Calculated properties

Q: What does r²SCAN give for an O atom (bonded to 2 Ga and 1 Zn; 2.81 Å from the defect) at an O vacancy holding one H (charge +1; as H on metal; the missing O was bonded to 1 In and 2 Ga; nearest metals Ga at 1.7 Å, In at 2.2 Å, Ga at 2.5 Å, Zn at 3.0 Å and Ga at 3.5 Å) in amorphous InGaZnO4 of low density (5.53 g/cm³) (remark: such values missed their lab check; a learned potential made the glass)?
A: The C_Q(¹⁷O) is 4.80 MHz and the EFG asymmetry parameter η is 0.35.